Compound & Space group & Functional & Result \\
\hline
MgGeTe$_{2}$ & R$\bar{3}$m & r2SCAN+rVV10 & wavenumber of the lowest optical phonon at the Γ point 42 cm-1; wavenumber of the highest vibrational mode at the Brillouin zone center with TO–LO splitting 254 cm-1 \\
K$_{2}$Na(BF$_{4}$)$_{3}$ & P2$_{1}$3 & r2SCAN+rVV10 & wavenumber of the lowest optical phonon at the Γ point 11 cm-1; wavenumber of the highest vibrational mode at the Brillouin zone center with TO–LO splitting 1165 cm-1 \\
NaAlS2 & Pna21 & r2SCAN+rVV10 & wavenumber of the lowest optical phonon at the Γ point 74 cm-1; wavenumber of the highest vibrational mode at the Brillouin zone center with TO–LO splitting 543 cm-1; mean polar phonon frequency 208 cm-1 \\
Ga$_{3}$AsO$_{6}$ & P$\bar{3}$ & r2SCAN+D4 & wavenumber of the lowest optical phonon at the Γ point 74 cm-1; wavenumber of the highest vibrational mode at the Brillouin zone center with TO–LO splitting 785 cm-1; smallest eigenvalue of the total (electronic + ionic) static dielectric tensor 7.75 \\
LiIn5Te8 & P-42m & r2SCAN+rVV10 & wavenumber of the lowest optical phonon at the Γ point 34 cm-1; wavenumber of the highest vibrational mode at the Brillouin zone center with TO–LO splitting 340 cm-1 \\
CaCu$_{2}$As$_{2}$ & I4/mmm & DFT-r2SCAN & wavenumber of the lowest optical phonon at the Γ point -57 cm-1; frequency of the highest optical mode at q = 0 neglecting LO–TO splitting 197 cm-1 \\
SrTiN$_{2}$ & P4/nmm & r2SCAN+rVV10 & wavenumber of the lowest optical phonon at the Γ point 114 cm-1; wavenumber of the highest vibrational mode at the Brillouin zone center with TO–LO splitting 854 cm-1; mean polar phonon frequency 198 cm-1 \\
hafnon (HfSiO$_{4}$) & - & r2SCAN+rVV10 & wavenumber of the lowest optical phonon at the Γ point 137 cm-1; wavenumber of the highest vibrational mode at the Brillouin zone center with TO–LO splitting 1116 cm-1 \\
NaBP2O7 & P21/c & r2SCAN+rVV10 & wavenumber of the lowest optical phonon at the Γ point 34 cm-1; wavenumber of the highest vibrational mode at the Brillouin zone center with TO–LO splitting 1339 cm-1 \\
RbYTe$_{2}$ & P6$_{3}$/mmc & r2SCAN+rVV10 & wavenumber of the lowest optical phonon at the Γ point 31 cm-1; wavenumber of the highest vibrational mode at the Brillouin zone center with TO–LO splitting 195 cm-1 \\
TlBr & Cmcm & r2SCAN+rVV10 & wavenumber of the lowest optical phonon at the Γ point 24 cm-1; wavenumber of the highest vibrational mode at the Brillouin zone center with TO–LO splitting 121 cm-1; mean polar phonon frequency 62 cm-1 \\
Bi$_{2}$S$_{3}$ & P$\bar{3}$m1 & r2SCAN+rVV10 & wavenumber of the lowest optical phonon at the Γ point 42 cm-1; wavenumber of the highest vibrational mode at the Brillouin zone center with TO–LO splitting 271 cm-1; mean polar phonon frequency 109 cm-1 \\